First-principles data

4H-SiC/SiO2 heterostructure formed on the polar faces (model no. 3), Si dangling bond (backed by three C) with P in place of the Si (charge +1; spin moment 1 μB; 0.8 Å into the 4H-SiC from the interface at the Si face (0001) of 4H-SiC; nearest its centre are P at 0.0 Å, C at 1.8 Å and C at 1.8 Å) in a stack | PBEsol on HSE06 geometries (remark: atoms' shifts narrowly missed their lab check; one small model of the interface) | initial-state O 1s XPS shift produced by the defect at a single atomic site 3.4 Å from its center: 0.50 eV | change in C 1s binding energy on introducing the defect (initial-state model, 2-atom average at 3.5 Å from the defect centre): 0.47 eV
model 2 of an amorphous SiO2 film on amorphous InGaZnO4, N on O's site with added H (charge +6; 0.2 Å into the amorphous InGaZnO4 from the interface; nearest its centre are O at 1.4 Å, O at 1.9 Å and N at 1.9 Å) in a stack | PBEsol on HSE06 geometries (remark: atoms' shifts narrowly missed their lab check; one small model of the interface; includes a wider rearrangement of the stack; an unsure alignment) | initial-state O 1s XPS shift produced by the defect at a single atomic site 1.4 Å from its center: 3.48 eV | initial-state O 1s XPS shift produced by the defect at a single atomic site 1.9 Å from its center: 2.33 eV | initial-state Si 2p XPS shift produced by the defect at a single atomic site 2.2 Å from its center: 1.42 eV | initial-state O 1s BE shift due to the defect for the atom with the lower of 2 distinct values 2.4 Å from its center: 1.23 eV | defect-induced initial-state O 1s binding-energy shift for one atom 2.4 Å from the defect center (higher-valued of 2 site types at that distance): 1.43 eV | initial-state Zn 2p XPS shift produced by the defect at a single atomic site 2.5 Å from its center: 1.42 eV
SiO2/Si(001) stack (structure 4), Si dangling bond (backed by three O) with added F (charge 0; 4.0 Å into the amorphous SiO2 from the interface; nearest its centre are F at 0.8 Å, Si at 0.8 Å and O at 2.0 Å) in a stack | PBEsol on HSE06 geometries (remark: atoms' shifts narrowly missed their lab check; one small model of the interface) | initial-state O 1s XPS shift produced by the defect at a single atomic site 3.6 Å from its center: -0.06 eV | initial-state O 1s BE shift due to the defect for the atom with the lower of 2 distinct values 3.8 Å from its center: -0.05 eV | mean initial-state O 1s core-level shift (CLS) in binding energy due to the defect for 2 atoms at 3.8 Å from its centre (higher in value of 2 inequivalent sets there): 0.06 eV | mean initial-state O 1s core-electron binding energy shift (ΔCEBE) induced by the defect on 2 atoms lying 4.0 Å from its centre, the lower in value of 2 classes at that radius: -0.05 eV | defect-induced initial-state O 1s binding-energy shift for one atom 4.0 Å from the defect center (higher-valued of 2 site types at that distance): 0.06 eV | initial-state Si 2p XPS shift produced by the defect at a single atomic site 4.0 Å from its center: -0.03 eV
HfO2 on (0001) GaN, Ga dangling bond (backed by three N) (charge 0; spin moment 1 μB; 0.7 Å into the GaN from the interface at the Ga face (0001) of GaN; nearest its centre are Ga at 0.0 Å, N at 2.0 Å and N at 2.0 Å) in a stack | PBEsol on HSE06 geometries (remark: atoms' shifts narrowly missed their lab check; one small model of the interface) | initial-state O 1s XPS shift produced by the defect at a single atomic site 3.4 Å from its center: 0.04 eV | initial-state O 1s XPS shift produced by the defect at a single atomic site 3.6 Å from its center: 0.02 eV | initial-state O 1s XPS shift produced by the defect at a single atomic site 3.7 Å from its center: 0.01 eV